Calculated properties

Within DFT (r2SCAN), neutral gold on the palladium site (Au_Pd) (site 2 of 4) in CrPd9Au2 (P4/mmm) (relative to the pure elements, supercell of 24 atoms) (remark: not the ground state; doubtful: it includes the strain energy of another functional's geometry) is found to have a formation energy of 0.06 eV.